1. Ta13Sn3 in Amm2: r2SCAN meta-GGA bulk modulus 187 GPa
2. Tl2CeAg2Te4 in C2/m: r2SCAN+rVV10 bulk modulus 35 GPa
3. TiReSi in P-62m: r2SCAN meta-GGA bulk modulus 238 GPa
4. ZrNb2C2 in Immm: r2SCAN meta-GGA bulk modulus 204 GPa
5. BaCdBi2 in I4/mmm: r2SCAN meta-GGA bulk modulus 34 GPa
6. Tc2FeSn3 in Cmmm: r2SCAN meta-GGA bulk modulus 128 GPa
7. SrVO3 in P4/mbm: r2SCAN+U bulk modulus 178 GPa
8. Pd2Ge in I4/mmm: r2SCAN meta-GGA bulk modulus 153 GPa
9. Hf2TiN in Immm: DFT (PBEsol) bulk modulus 166 GPa
10. Sn3SbTe6 in P2_1/m: r2SCAN+rVV10 bulk modulus 30 GPa
11. Sb8S3 in R-3m: r2SCAN+rVV10 bulk modulus 38 GPa
12. Ca2VPt7P3 in I-4m2: r2SCAN meta-GGA bulk modulus 165 GPa
13. NaZr3N4 in Cmmm: r2SCAN meta-GGA bulk modulus 209 GPa
14. Ba2CoWO6 in Fm-3m: r2SCAN+U bulk modulus 141 GPa
15. Hf3ZrN2 in C2/m: DFT (PBEsol) bulk modulus 176 GPa
16. ScAl2Ge2 in P-3m1: r2SCAN meta-GGA bulk modulus 81 GPa
17. MgZnTeS in R3m: r2SCAN+rVV10 bulk modulus 54 GPa
18. Sc5In2O2 in Imma: r2SCAN meta-GGA bulk modulus 88 GPa
19. LuNiP in P6_3/mmc: r2SCAN meta-GGA bulk modulus 140 GPa
20. Cu2MgSiTeSe3 in Cm: r2SCAN+rVV10 bulk modulus 65 GPa
21. La3DyC8 in P4/mmm: r2SCAN meta-GGA bulk modulus 102 GPa
22. Na12Cd7In in Cm: r2SCAN+rVV10 bulk modulus 17 GPa
23. AuCd-type MoPt: r2SCAN meta-GGA bulk modulus 297 GPa
24. Zr15WO32 in I-42m: r2SCAN meta-GGA bulk modulus 184 GPa
25. Ti2InC MAX phase: r2SCAN meta-GGA bulk modulus 138 GPa; vs measured: bulk modulus = 148 GPa (MAX phase)
26. K2Tc3S6 in C2/c: r2SCAN+rVV10 bulk modulus 43 GPa
27. In2V2O7 in C2/m: r2SCAN+U bulk modulus 133 GPa
28. Ca2Pd4Ge3 in Cmce: r2SCAN meta-GGA bulk modulus 106 GPa
29. wurtz-stannite Li2CdSnS4: r2SCAN meta-GGA bulk modulus 39 GPa
30. Pb24CuSn7Te32 in R3m: r2SCAN+rVV10 bulk modulus 38 GPa
31. L12 TaIr3 in Pm-3m: r2SCAN meta-GGA bulk modulus 351 GPa
32. FeAl15Ge16O48 in P312: r2SCAN meta-GGA bulk modulus 145 GPa